orthorhombic BaAg₂TiS₄ [I222] / r²SCAN + SOC (remark: The undoped crystal's own electrons and holes change the coefficient by 10 μV/K or more up to 10¹⁸ per cm³ at 600 K and up to 10¹⁹ at 900 K, and the second set's often at heavier doping and lower temperature too. Those values hang on the gap, and on giving electrons and holes the same relaxation time. r2SCAN usually makes a gap too narrow. HSE06 gives these bands a gap of 1.25 eV) / undoped Seebeck coefficient α at 300 K (scattering rate ∝ DOS) 938 μV K⁻¹ / undoped Seebeck coefficient α at 600 K (scattering rate ∝ DOS) 509 μV K⁻¹ / undoped Seebeck coefficient α at 900 K (scattering rate ∝ DOS) 354 μV K⁻¹
monoclinic TaSe₃ [P2₁/m], evaluated at temperature T = 600 K / r²SCAN+rVV10 / median free path ℓ of the phonons that carry heat 30 nm / median group velocity vg of the heat carriers 2.1 km/s / median phonon scattering time for heat-carrying modes 14 ps